Ta<sub>3</sub>Re<sub>2</sub> (I4/mmm, no. 139), (0 0 1)-oriented surface
functional: r2SCAN meta-GGA
surface energy: 3.59 J/m2

ScAl<sub>3</sub>SiC<sub>4</sub> (P3m1, no. 156)
functional: HSE06 hybrid DFT
computed band gap: 1.45 eV

RaThO3 (Pm-3m)
functional: r2SCAN+rVV10
volume: 19.2 Å³/atom

La23RuO24(O2)12 (Pm)
functional: r2SCAN meta-GGA
remark: the magnetic order is undecided
largest atomic moment: 1.69 μB
magnetisation: 0.03 T
lead of parallel spins over the best other order: 0.0 meV per magnetic atom

GaB<sub>26</sub>As<sub>27</sub> (F-43m, no. 216)
functional: r2SCAN meta-GGA
energy of formation: -0.08 eV/atom

HfAu (P4/nmm, no. 129), (0 0 1)-oriented surface, slab: large
functional: r2SCAN meta-GGA
adsorption energy of H by r2SCAN: -0.06 eV

KAlTa<sub>4</sub>Te<sub>4</sub> (P4/m, no. 83)
functional: r2SCAN+rVV10
density: 5.76 g/cm³
energy above competing phases: -2 meV/atom
cohesive energy: 5.35 eV/atom
states at Fermi level: 0.08 per eV per atom

KBa<sub>6</sub>SrBi<sub>3</sub>Te<sub>3</sub> (R3, no. 146), V<sub>Te</sub> (q = 0) center
functional: r2SCAN+rVV10
change of the net moment by a vacancy: 0.00 μB

tetragonal YOF
functional: r2SCAN+U ΔSCF, scaled to measurement
estimated energy of Ce³⁺'s lowest 4f-5d absorption: 3.43 eV

Y<sub>9</sub>Hf<sub>10</sub>N<sub>20</sub> (P-1, no. 2)
functional: r2SCAN meta-GGA
bulk modulus: 214 GPa

Ti<sub>7</sub>CuC<sub>6</sub>N<sub>2</sub> (Fm-3m, no. 225)
functional: r2SCAN meta-GGA
largest atomic moment: 0.29 μB
magnetisation: 0.00 T
size of the spin polarisation at Fermi level: 0.00 %
lead of parallel spins over the best other order: -11.3 meV per magnetic atom

Si<sub>29</sub>Te (I-4, no. 82)
functional: r2SCAN meta-GGA
bulk modulus: 91 GPa

A15 Nb<sub>3</sub>Sb, (2 2 1)-oriented surface
functional: r2SCAN meta-GGA
work function: 3.82 eV

Bi<sub>4</sub>Ti<sub>9</sub>O<sub>18</sub> (Pmmm, no. 47)
functional: r2SCAN meta-GGA
density: 6.07 g/cm³
energy above competing phases: 69 meV/atom
cohesive energy: 6.13 eV/atom
states at Fermi level: 0.16 per eV per atom

La<sub>3</sub>MgO (Pm-3m, no. 221), (1 1 1)-oriented surface
functional: r2SCAN+rVV10
surface energy: 1.10 J/m2

B19 WIr (Pmma, no. 51)
functional: r2SCAN meta-GGA
energy of formation: -0.30 eV/atom